Simulation summary

| Crystal | Case | Method | Remark | Solute trapping energy at the most stable trap site relative to an interstitial site in bulk Ag, negative if trapped [eV] |
|---|---|---|---|---|
| N impurity at the Σ5 (210)[001] symmetric tilt grain boundary in face-centered cubic Ag | solute concentration at the boundary of 1 atom/0.75 nm² | DFT-PBEsol | the same calculation in r2SCAN missed its lab check | -0.54 |